* bare (0001) face of ruthenium, HfCl4 adsorbed on a full inhibitor layer of ethanethiol (bound by EtSH → C2H5S* + ½ H2; 6.3 per nm²), less one molecule per cell,, slab cell with a surface area of 1.57 nm²: r2SCAN+rVV10 minimum interatomic distance between Hf of the adsorbed molecule and H of the inhibitor layer 2.86 angstrom, elevation of the precursor's Hf above the highest non-hydrogen atom of the undisturbed layer 2.8 angstrom, net QTAIM (Bader) charge of the adsorbed species -0.06 e